## monoclinic intermetallic Y₂Cu₃AlGa [#8]
WC results
D(E) averaged from about 0.4 eV below to about 0.4 eV above EF: 0.583 states/eV per atom

## tetragonal intermetallic TiRuIrSn [#119], neutral iridium antisite on the ruthenium site, 32-atom supercell
AM05 results
D(E) averaged from about 0.4 eV below to about 0.4 eV above EF: 0.407 states/eV per atom

## monoclinic intermetallic Pd₄Au₃In₂ [#12]
r²SCAN+D3(BJ)-ATM results
D(E) averaged from about 0.4 eV below to about 0.4 eV above EF: 0.319 states/eV per atom

## Zr4InC2Se [P-6m2], neutral Zr vacancy (site 1 of 2), 32-atom cell
HSE results
D(E) averaged from about 0.4 eV below to about 0.4 eV above EF: 0.248 states/eV per atom